## first transition state in the aqueous cleavage of the Ge-Ge bond of Ge(GeH3)(OH)2-GeH3 (a cluster model of germanium) by HF2⁻, 1 further explicit water, etchant at 1 mol/L, associative path; at this point: Ge-F forms
B3LYP-D4/C-PCM results
internuclear distance of the scissile Ge–Ge bond to the leaving group: 2.442 Å
magnitude of the imaginary wavenumber: 73 cm⁻¹
germanium–fluorine separation along the forming bond: 2.791 Å
∠(incoming group···central atom–leaving group): 81 °

## intermediate in the aqueous oxidation of the Ge-Ge bond of Ge(OGeH3)2(GeH3)-GeH3 (a cluster model of germanium under its native oxide) by HO2⁻, 3 further explicit waters, etchant at 1 mol/L, multistep oxidation; at this point: adduct
B3LYP-D4/C-PCM results
internuclear distance of the scissile Ge–Ge bond to the leaving group: 2.455 Å

## second transition state in the aqueous cleavage of the Ge-Ge bond of Ge(OH)2-Ge on an edge of a ten-atom cage cut from germanium and capped with H, as on a (100) face (a cluster model of germanium) by water, 3 further explicit waters, in pure water, direct path with no adduct; at this point: H transfer
B3LYP-D4/C-PCM results
internuclear distance of the scissile Ge–Ge bond to the leaving group: 4.104 Å
magnitude of the imaginary wavenumber: 1027 cm⁻¹